{"compound": "low-density amorphous InGaZnO4 (5.53 g/cm³)", "system": "O atom (of a hydroxyl; neighbours In at 2.19 Å (which has 5 O), In at 2.30 Å (6 O); H at 0.970 Å; 0.97 Å from the defect) at interstitial H (charge -1; as a hydroxyl; nearest metals In at 2.5 Å, In at 2.7 Å, Ga at 2.9 Å, In at 3.0 Å and Ga at 3.0 Å)", "method": "HSE06 ΔSCF on r2SCAN geometries", "remark": "a learned potential made the glass; it may ionize in a larger cell; metals trap two of the electrons, and in HSE06 such forms are almost never as stable as charge +1; without the cell's charged background, about 0.2 eV higher per unit of positive charge", "ΔBE(O 1s) relative to the O mean in the defect-free film [eV]": 0.49}
{"compound": "Si(100)-(2×1), with one H on each dimer atom", "system": "O atom (in ClMoO2; bonded to Mo; one of 2 alike) of the adsorbed product of the step Si-H* + MoO2Cl2 → Si-MoO2Cl* + HCl, coverage 0.85 per nm²", "method": "HSE06 ΔSCF on r2SCAN+rVV10 geometries", "remark": "not checked against measurements; the product may have lower forms; less sure, as electrons probably drifted into a level that the hole pulls down", "ΔBE(O 1s) vs. O bonded to Mo in MoO2Cl2(g) [eV]": -3.22}
{"compound": "(101) face of alpha-cristobalite SiO2 carrying 4.9 hydroxyls per square nanometre as single silanols", "system": "O atom (in C6H20HfN3O3Sn; bonded to Sn and Hf; accepting an H bond from O) of the adsorbed product of the step Hf-O-H* + Sn(NMe2)4 → Hf-O-Sn(NMe2)3* + HNMe2 (earlier: HfCl4 binds at O-H and loses Cl as HCl, then H2O replaces the grafted group's Cl with OH, releasing HCl (three times)), surface coverage 0.61 nm⁻²", "method": "r2SCAN ΔSCF on r2SCAN+rVV10 geometries", "remark": "not checked against measurements; the product may have lower forms", "O 1s XPS peak shift in binding energy, referenced to O with 2 bonded H neighbours in H2O vapour [eV]": -4.08, "initial-state O 1s chemical shift referenced to O bonded to 2 H atoms in the free H2O molecule [eV]": -0.24, "final-state contribution to the O 1s core-level shift relative to O bonded to 2 H in gas-phase H2O [eV]": -3.84}
{"compound": "H-covered Ru(0001) (θ = 1 ML, fcc sites)", "system": "O atom (in H2O2; bonded to H and O; donating an H bond to O) of reacted O3 (split into H2O2 (with H2 from the slab, on Ru) and O (on Ru)), surface coverage 0.99 nm⁻²", "method": "RPBE ΔSCF on r2SCAN+rVV10 geometries", "remark": "not checked against measurements; other products may be lower", "core-level O 1s binding-energy shift (relative to O bonded to 2 O in gaseous O3, after adding the adsorbate-free surface's work function) [eV]": -10.51}
{"compound": "amorphous indium gallium oxide with an atomic In:Ga ratio of 1:1", "system": "O atom (of a hydroxyl; neighbours Ga at 1.94 Å (which has 5 O), In at 2.18 Å (6 O), In at 2.54 Å (6 O); H at 1.022 Å; 1.02 Å from the defect) at interstitial H (charge +1; as a hydroxyl; nearest metals Ga at 2.4 Å, Ga at 2.5 Å, In at 2.5 Å, In at 2.6 Å and Ga at 3.1 Å)", "method": "HSE06 ΔSCF on r2SCAN geometries", "remark": "a learned potential made the glass; without the cell's charged background, about 0.2 eV higher per unit of positive charge", "ΔBE(O 1s) relative to the O mean in the defect-free film [eV]": 1.16}
{"compound": "amorphous mixed oxide of indium, gallium and zinc in the atomic proportions 2:1:3", "system": "O atom (of a hydroxyl; neighbours Zn at 1.98 Å (which has 4 O), Zn at 2.00 Å (4 O), Zn at 2.09 Å (4 O); H at 1.022 Å; 1.02 Å from the defect) at interstitial H (charge +1; as a hydroxyl; nearest metals Zn at 2.3 Å, Zn at 2.3 Å, Zn at 2.7 Å, Zn at 2.7 Å and Ga at 2.8 Å)", "method": "r2SCAN ΔSCF", "remark": "a learned potential made the glass; without the cell's charged background, about 0.2 eV higher per unit of positive charge", "ΔBE(O 1s) relative to the O mean in the defect-free film [eV]": 0.92}
{"compound": "α-aluminum oxide", "system": "Ir_i, charge -1, atom: O with 3 Al at 1.82 to 2.01 Å, 1 Ir at 1.99 Å and 2 O at 2.17 to 2.32 Å, part of the defect", "method": "PBEsol ΔSCF on r2SCAN geometries", "remark": "such values missed their lab check", "ΔE_B(O 1s) relative to the perfect crystal [eV]": -1.44}
{"compound": "β-silicon nitride", "system": "nearest-neighbor Ge_Si–O_N pair, charge -1, on the N site with 3 Si at 1.73 Å, atom: O with 2 Si at 1.63 to 1.64 Å, part of the defect", "method": "HSE06 ΔSCF on r2SCAN geometries", "remark": "such values missed their lab check", "O 1s BE shift referenced to the oxygen-on-nitrogen defect with charge +1 [eV]": -2.97}